First-principles data

| Crystal | Space group | Case | lab value | Theory | Result |
|---|---|---|---|---|---|
| zirconium tin platinum sulfide ZrSnPtS6 | P3m1 | applied [1-100]–[0001] shear of +1.5% | - | r2SCAN+D3(BJ) | theoretical minimum direct energy gap 1.481 eV |
| β-Ga2O3 | C2/m | at 10 GPa | Ga2O3 (β, C2/m) at ambient pressure: smallest direct gap = 4.9 eV (ARPES) | DFT (PBEsol) | theoretical minimum direct energy gap 2.652 eV |
| MgGaAlSeS2Te | P1 | - | - | HSE06 hybrid DFT | theoretical minimum direct energy gap 3.013 eV |
| sodium barium antimonide NaBaSb | F-43m | - | - | SCAN0 | theoretical minimum direct energy gap 2.904 eV |
| Ti2N2O | I4/mmm | - | - | MN15 | theoretical minimum direct energy gap 3.797 eV |
| thallium cadmium zinc fluoride Tl2CdZnF6 | P4/mmm | (001) plane strained biaxially by +2.4%, remaining dimensions unchanged | - | DD-RSH-CAM+SOC | theoretical minimum direct energy gap 6.608 eV |
| rubidium iodide RbI | P63/mmc | - | RbI (rocksalt, Fm-3m): band gap = 6.1 eV | HSE06 hybrid DFT | theoretical minimum direct energy gap 4.854 eV |
| lutetium niobium oxide LuNbO4 | C2/m | - | - | DFT (PBEsol) | theoretical minimum direct energy gap 3.617 eV |
| PbMgSSe | C2/m | - | - | GW (G₀W₀@r2SCAN) | theoretical minimum direct energy gap 2.905 eV |
| KNaPb2Br6 | R3 | +1.6% uniaxial strain along [1-100] | - | HSE06 hybrid DFT | theoretical minimum direct energy gap 3.549 eV |
| yttrium silver telluride YAgTe2 | P-3m1 | - | - | HSE06 hybrid DFT | theoretical minimum direct energy gap 1.893 eV; harmonic average of the effective mass of holes over crystal directions 0.248 m_e; modulus of rigidity (Hill average) 17.96 GPa; E_VRH 47.98 GPa; elastic modulus C11 79.65 GPa; elastic modulus C12 35.17 GPa |
| YMg2SbO6 | R3 | on the lattice of YCd2SbO6 | - | AM05 | theoretical minimum direct energy gap 2.902 eV |